Simulation summary

LDA (VWN) predicts that titanium nickel germanide (Ti4Ni7Ge6) in Im-3m has a DOS within ~0.4 eV of E_F of 0.893 states/eV per atom. PBEsol predicts that a neutral Ag vacancy (site 6 of 7) in intermetallic Pt5Ag7 in Pm (36-atom cell) has a DOS within ~0.4 eV of E_F of 0.534 states/eV per atom.